Task: estimate the r2SCAN result for the complex formed by In substituting for Hf and the H interstitial in monoclinic HfO2 [P21/c] (N↑ − N↓ equivalent to 0 μB at q = 0 and 1 μB at q = -1) (remark: one charge is never the lowest (negative U); one charge would lose its carrier to a band; the host also self-traps holes; such values missed their lab check).
Answer: emission FWHM at 0 K for hole capture in charge state -1 0.52 eV

Q: What does HISS give for the complex formed by F substituting for O and an In monovacancy in bixbyite In2O3 [Ia-3] (indium site having 6 oxygen neighbours, mean distance 2.19 Å, excess of spin-up over spin-down worth 1 μB at charge -1 and 0 μB at charge -2) (remark: one charge is never the lowest (negative U); the host also self-traps holes; such values missed their lab check)?
A: The emission FWHM at 0 K for hole capture in charge state -2 is 0.48 eV.

Q: What does HSE06 give for O on C's site in 3C-SiC [F-43m] (net spin 0 μB at charge +2 and 1 μB at charge +1) (remark: such values missed their lab check)?
A: The emission FWHM at 0 K for hole capture in charge state +1 is 0.27 eV.

Q: What does HSE06 give for Mg substituting for Ti in rutile (TiO2) (net magnetization 0 μB (q = 0), 1 μB (q = -1), metastable geometry for q = -1) (remark: the same atoms are lower as another defect; one charge is never the lowest (negative U); depends on the cell's size; the host also self-traps holes; such values missed their lab check)?
A: The emission FWHM at 0 K for hole capture in charge state -1 is 0.55 eV.

Q: What does DD-r²SCAN give for Ti on Ga's site next to interstitial H in beta-Ga2O3 [C2/m] (on the Ga site with 6 O neighbours at a mean 2.00 Å, net spin 0 μB at charge +2 and 1 μB at charge +1, in a metastable form at charge +1) (remark: the pair isn't bound at some charges; the host also self-traps holes; such values missed their lab check)?
A: The emission FWHM at 0 K for hole capture in charge state +1 is 0.60 eV.

Q: What does HISS give for vanadium substituting for Ga in GaSb-I (N↑ − N↓ equivalent to 2 μB at q = 0 and 3 μB at q = -1) (remark: such values missed their lab check)?
A: The PL band width W(0 K) for electron capture by the 0 state is 0.09 eV and the emission FWHM at 0 K for hole capture in charge state -1 is 0.09 eV.

Task: estimate the HISS result for Ag substituting for Hf in ordered Hf0.5Zr0.5O2 [Pc] (N↑ − N↓ equivalent to 1 μB at q = -2 and 0 μB at q = -3) (remark: such values missed their lab check).
Answer: PL band width W(0 K) for electron capture by the -2 state 0.60 eV

Q: What does r2SCAN give for Rh on Mg's site in MgO [Fm-3m] (net spin 1 μB at charge 0 and 2 μB at charge -1) (remark: such values missed their lab check)?
A: The emission FWHM at 0 K for hole capture in charge state -1 is 0.68 eV.

Q: What does HISS give for N substituting for O in rhombohedral AlLaO3 (N↑ − N↓ equivalent to 1 μB at q = +4 and 0 μB at q = +3) (remark: it has rearranged away from the named sites; such values missed their lab check)?
A: The PL band width W(0 K) for electron capture by the +4 state is 0.65 eV.

Q: What does HISS give for As on Al's site in α-Al2O3 [R-3c] (net spin 1 μB at charge +1 and 0 μB at charge 0) (remark: one charge is never the lowest (negative U); such values missed their lab check)?
A: The PL band width W(0 K) for electron capture by the +1 state is 0.91 eV and the emission FWHM at 0 K for hole capture in charge state 0 is 0.77 eV.

Task: estimate the HSE06 result for C substituting for N in sinoite (Si2N2O) (N↑ − N↓ equivalent to 1 μB at q = 0 and 0 μB at q = -1) (remark: such values missed their lab check).
Answer: PL band width W(0 K) for electron capture by the 0 state 0.66 eV and emission FWHM at 0 K for hole capture in charge state -1 0.65 eV

Task: estimate the HSE06 result for a substitutional W impurity in cubic diamond (C) (N↑ − N↓ equivalent to 0 μB at q = +2 and 1 μB at q = +1) (remark: such values missed their lab check).
Answer: PL band width W(0 K) for electron capture by the +2 state 0.16 eV